Simulation summary

rev-vdW-DF2 predicts that Ga replacing W (Ga_W) in WTaSe₃Te (space group P3m1, trigonal) (1 of 4 replaced) has an electronic density of states near the Fermi level (within about 0.4 eV) of 0.544 states/eV per atom.

rSCAN gives Ta replacing Nb (Ta_Nb) in NbW₄ (space group R-3m, rhombohedral) (25% Ta-doped) an electronic density of states near the Fermi level (within about 0.4 eV) of 0.395 states/eV per atom.